* Mg substituting for Ga at the 180° domain wall on (11-20) in wurtzite GaN, armchair inversion domain boundary, defect charge state -1, one defect per 114 Å² of wall area, wall kept planar as it moves: HSE06 on r2SCAN+rVV10 geometries (remark: not checked against measurements; uncorrected for its images' field, which can attract the wall) activation energy for the domain wall to step through the defect (easier direction) 2.193 eV, barrier to the wall stepping through the defect in the less favourable direction 2.193 eV, highest overall energy barrier for domain-wall motion past the defect in the easier direction 2.304 eV, overall activation energy for the domain wall to cross the defect, harder direction 2.305 eV